| compound | method | remark | N_i migration barrier, [001] direction [eV] | N_i migration barrier, [1-20] direction [eV] |
|---|---|---|---|---|
| N diffusion along the Σ = 5 symmetrical [001] tilt boundary on the (210) plane in body-centred cubic W | r²SCAN | this method missed its lab check | 0.99 | 2.01 |